- orthorhombic Cu₂CdSnS₂Se₂ [Fmm2, orthorhombic]: DFT-PBEsol cell volume per atom 22 Å³ per atom
- 1T-HfSe2 [P-3m1], -0.75% biaxial strain in the (0001) plane: PBEsol on HSE06 bands + spin-orbit coupling electron mobility (directional average, 300 K) 40.57 cm2/V·s, mean μe in the strained plane at 300 K 50.05 cm2/V·s, electron mobility μ⊥ (perpendicular to the strained plane, T = 300 K) 21.60 cm2/V·s, hole mobility at 300 K averaged over x, y and z 108.2 cm2/V·s, average hole drift mobility in the plane of strain at 300 K 143.2 cm2/V·s, μp normal to the strained plane at 300 K 38.30 cm2/V·s; vs measured: HfSe2 (P-3m1): electron mobility 1.589 cm²/(V s) (single crystal, Hall mobility, n-type, iodine-transported crystal, Hall effect)
- orthorhombic Ca₂ZnO₃ [Pnma, orthorhombic]: hybrid DFT (HSE06) cell volume per atom 13 Å³ per atom
- tetragonal CdZn₄SSe₄ [I4̄m2, tetragonal]: hybrid DFT (HSE06) cell volume per atom 24 Å³ per atom
- trigonal SrNi₂Sb₂ [P3̄m1, trigonal]: MS-B86bl DOS near EF (about ±0.2 eV) 0.583 states/eV per atom
- orthorhombic Hf₃Mn₂In [Cmmm, orthorhombic]: r2SCAN+rVV10 (remark: doubtful: a missing or small moment may come from starting with too little spin, or none) DOS near EF (about ±0.2 eV) 0.683 states/eV per atom
- Cs2AuI [Cmcm]: DD-r2SCANH calculated lowest direct band-gap energy E_dir 2.191 eV
- orthorhombic Cu₃VS₂Te₂ [Cmm2, orthorhombic]: PET-MAD-S 1.6 (machine-learned potential) Hill-averaged shear modulus GH 23.62 GPa, isotropic Young's modulus in the Voigt–Reuss–Hill (VRH) scheme 59.69 GPa, VRH Poisson's ratio 0.264, polycrystalline longitudinal sound velocity 3.773 km/s, polycrystalline transverse sound velocity 2.138 km/s, elastic-constant Debye temperature TD 250.6 K
- triclinic NaSr₂InI₅Br [P1, triclinic]: DFT-PBEsol calculated bandgap 3.1 eV
- monoclinic Zn₂SnSe₃S [Cm, monoclinic]: evGW0@PBEsol calculated bandgap 2.3 eV
- hexagonal HfVCN [P6̄m2, hexagonal]: PET-MAD-S 1.6 (machine-learned potential) ΔHf -1.1 eV/atom
- cubic Mn₆InGaC₂ [Fm3̄m, cubic], +1% axial strain in the [001] direction: DFT-PBEsol lowest Γ-point phonon frequency excluding acoustic modes (imaginary reported as negative) 111.0 1/cm
- rhombohedral Mg₂Cd₂HgTe₅ [R3m, rhombohedral], -1.2% biaxial strain parallel to (0001): hybrid DFT (HSE06) cell parameter a 4.564 Å, unit cell dimension c 56.88 Å, crystallographic density Dx 5.399 g/cc, avg. NN distance rNN 2.804 Å, shortest Cd–neighbor distance in the first coordination shell 2.818 Å, longest Cd–X distance (X = first-shell neighbor) 2.843 Å
- cubic Ti₂WNi [Fm3̄m, cubic], +1.5% axial strain in the [001] direction: hybrid DFT (HSE06) DOS near EF (about ±0.2 eV) 0.310 states/eV per atom, Fermi velocity averaged over the Fermi surface 3.848 10⁵ m/s, energy relative to the unstrained structure 2.427 meV per atom, uniaxial stress σ (positive in tension) 3.659 GPa
- In3GaAlP5 [R3m]: vdW-DF3-opt2 calculated bandgap 0.6 eV
- cubic ZrTi₃C₄ [Pm3̄m, cubic]: hybrid DFT (HSE06) DOS near EF (about ±0.2 eV) 0.071 states/eV per atom
- cubic ZrIrCoAl [F4̄3m, cubic], +2.4% biaxial strain parallel to (001): PBEsol+SOC magnetic moment per atom 0.2 Bohr magnetons per atom
- cubic magnesium peroxide [Pa3̄, cubic]: DFT (LDA) cell volume per atom 9 Å³ per atom
- orthorhombic Sc₄AsP₂Te [Cmmm, orthorhombic]: hybrid DFT (HSE06) elastic-constant Debye temperature TD 451.1 K
- orthorhombic AgAuC₂N₂S₂ [Pmn2₁, orthorhombic]: DFT (LDA) (remark: doubtful: it includes the strain energy of another functional's geometry) ΔH_mix relative to AgCNS (Pnnm) and AuCNS (Pnnm) 11.85 meV per atom
- orthorhombic Sc₃Zr₂TiCo₆ [Cmmm, orthorhombic], -1.2% biaxial strain parallel to (001): DFT-PBEsol calculated bandgap 0.0 eV
- trigonal MgRh₂O₆ [P3̄1m, trigonal]: MS1 cell volume per atom 11 Å³ per atom
- orthorhombic titanium [Ibam, orthorhombic]: DFT (r2SCAN) cell parameter a 4.994 Å, lattice constant b 7.467 Å, unit cell dimension c 5.565 Å, crystallographic density Dx 4.596 g/cc, avg. NN distance rNN 2.744 Å; vs measured: Ti (P63/mmc): density 4540 kg/m³ (at STP)
- tetragonal ScZr₄TaSi₄ [P4/m, tetragonal]: DFT-PBEsol (remark: without LO-TO splitting) highest Γ-point phonon frequency 419 1/cm
- tetragonal Mg₂Zn₃S₄Se [I4̄m2, tetragonal]: MACE-MPA-0+D3(BJ) (machine-learned potential) lowest Γ-point phonon frequency excluding acoustic modes (imaginary reported as negative) 53.33 1/cm
- rhombohedral Co₂NiCu₃Sn₆ [R3̄, rhombohedral], at 16 gigapascals: r2SCAN+SOC DOS near EF (about ±0.4 eV) 0.456 states/eV per atom
- hexagonal yttrium fluoroselenide [P6₃mc, hexagonal], using the BiSeF cell parameters: DFT (r2SCAN) avg. NN distance rNN 2.574 Å, mean Y-site bond distance (CN = 3) 2.427 Å
- monoclinic CaZrHf₂O₇ [C2, monoclinic]: DFT (LDA) (remark: doubtful: it includes the strain energy of another functional's geometry) ΔHf -3.6 eV/atom
- ZnSiN2 [R3m], at 9 GPa: CAM-B3LYP cell volume per atom 10 Å³ per atom
- rhombohedral Ti₃In₂ [R3̄m, rhombohedral]: DFT (LDA) DOS near EF (about ±0.2 eV) 1.164 states/eV per atom, DOS spin polarization near EF -15.48 %, largest single-site spin moment (m_max) 0.458 Bohr magnetons
- rhombohedral NbCr₂C₂ [R3̄m, rhombohedral]: HISS (remark: doubtful: the cell isn't fully relaxed) DOS near EF (about ±0.2 eV) 0.553 states/eV per atom
- trigonal CuAsS [P3̄m1, trigonal], -2.4% biaxial strain parallel to (101̄0), zero out-of-plane strain: DFT (r2SCAN) avg. NN distance rNN 2.223 Å, shortest S–neighbor distance in the first coordination shell 2.139 Å, longest S–X distance (X = first-shell neighbor) 2.227 Å